Simulation summary

The (11-20) surface plane of lanthanum nickel germanide (LaNiGe) (P63/mmc, hexagonal) (4.1 Å thick film) was studied in r2SCAN, where its density of states N(E) averaged over approximately E_F ± 0.2 eV equals 1.438 states/eV per atom.
The (100) surface of SrCa2Zn2 (I4/mmm) (9.8 Å film) was studied in r2SCAN+SOC, where its density of states N(E) averaged over approximately E_F ± 0.2 eV equals 0.839 states/eV per atom.